Formula  Symmetry  Case  Theory  Theoretical bandgap [eV]  experimental value
Co4As4Te3Se  R3  on the lattice of Ir4As4Te3Se  B3PW91  1.35  -
LaY4ScO9  Cm, monoclinic  -  ωB97X  10.57  -
Lu5BiSe4  Immm, orthorhombic  at the lattice parameters of Sc5BiSe4  HSE06 hybrid DFT  0.00  -
Co2AlSi  Fm-3m  spins alternating (110) planes  HSE06 hybrid DFT  0.00  -
FeCo4Ni2Pd  Pm  -  MGGAC  0.00  -
AuAlGeSe4  I-4, tetragonal  -  DFT (PBEsol)  0.81  -
Au2Pb  Fd-3m  -1.5% biaxial strain in the (001) plane  r2SCAN meta-GGA  0.00  unstrained Au2Pb (Fd-3m): band gap 0 eV (a metal, no gap)
K3In2Br5  I4/mmm, tetragonal  -2.4% (100) biaxial strain  evGW@r2SCAN  3.25  -
PbSn5Se6  C2/m, monoclinic  -  TM  0.00  -
HfPt2Se6  C2/m  -  HSE06 hybrid DFT  1.06  -
Zr4VMo5Ir2  Amm2  +2.4% shear strain between [100] and [001]  r2SCAN meta-GGA  0.00  -
Ti3Pd2PtIn3  P-62m, hexagonal  -  DFT (PBEsol)  0.00  -
TiAl2  I41/amd  +0.75% biaxial strain in the (001) plane  rMS-RPBEl  0.00  -
Sn4O5  C2/m, monoclinic  -  r2SCAN meta-GGA  0.00  -
Ti3MoRu3Co  P4mm, tetragonal  -  r2SCAN meta-GGA  0.00  -
Ti2VSSe5  P3m1  on the lattice of Hf2VSSe5  r2SCAN+D3(BJ)  0.00  -